With SCAN, we obtain for Li2TaNbO6 (C2) (+2% biaxial strain in the (100) plane, other dimensions held) (remark: doubtful) a mean electron mass of 3.56 electron masses.